{"compound": "HfFeIrIn", "space_group": "F-43m", "method": "HSE06", "volume per atom [Å³ per atom]": 16.0}